| formula | space group | system | theory | result |
|---|---|---|---|---|
| AgSn2Se3 | C2/m | (10-1) surface | r²SCAN+rVV10 | surface energy per unit area 0.45 J/m² |
| triclinic Ag₁₈Bi₅PtSe₁₈ | P1, #1 | - | r²SCAN+rVV10 | mean atomic volume 23.2 A^3/atom |
| monoclinic Sr₃CaTi₄O₁₂ | C2, #5 | - | r²SCAN | high-frequency dielectric constant ε∞ (r2SCAN) 5.57 |
| Rb3CuO2 | P21/c | - | r²SCAN | enthalpy of formation -1.14 eV/atom |